LAK on r2SCAN geometries run on amorphous InGaZnO4, O atom (bonded to 1 In, 1 Ga and 1 Zn; 3.43 Å from the defect) at an O vacancy (charge 0; the missing O was bonded to 2 In and 1 Ga; nearest metals In at 1.9 Å, In at 1.9 Å, Ga at 3.0 Å, In at 3.1 Å and Ga at 3.5 Å) (remark: such values missed their lab check; a learned potential made the glass) finished: quadrupole coupling C_Q of ¹⁷O = -4.57 MHz